DFT results

Calculations on an O atom (neighbours Ga at 1.80 Å (which has 4 O), Zn at 1.96 Å (3 O), Ga at 2.07 Å (6 O); 2.69 Å from the defect) at an O vacancy holding two H (charge 0; as two H on metals; the missing O was bonded to 2 Ga and 1 Zn; nearest metals Ga at 1.7 Å, Zn at 2.6 Å, Ga at 2.6 Å, Ga at 3.1 Å and Ga at 3.1 Å) in amorphous In-Ga-Zn oxide (In:Ga:Zn = 1:2:1) with r2SCAN meta-GGA (remark: not checked against measurements; a learned potential made the glass; includes a lasting rearrangement of the glass; with the core hole its sign may differ) yield an initial-state O 1s binding-energy shift (relative to its element's mean in the defect-free film) of -0.40 eV and an initial-state O 1s binding-energy shift (relative to the same atom without the defect) of -1.20 eV. With ωB97M-V/C-PCM//B3LYP-D4, we obtain for the In-O bond-breaking reaction in wet etching of In silicate by aqueous HF (cluster model In(OH)2(H2O)-OSi(OH)3) (3 additional explicit H₂O, etchant at 1 mol L⁻¹, path starting with binding of the new group at the metal center) (remark: this method missed its lab check; includes the metal's uptake of water; the metal may hold too few waters; forms with a further bridge, which can be much lower, were left out) a Gibbs energy of the product complex relative to the separated reactants (25 °C) of -58.3 kJ/mol.